r²SCAN predicts that interfacial H in the Ir(111)/Si3N4(0001) coincidence interface (beta polymorph of Si3N4) (lowest-energy interstitial position, area per solute 1.60 nm², commensurate at 25:3 surface cells, twist angle of 30°, in-plane strains of 3.2% and 3.2% in Si3N4) (remark: not checked against measurements; an idealized interface, with no sites tried inside the Si3N4) has a segregation energy from an interstitial site in bulk Ir (negative if bound) of -2.00 eV.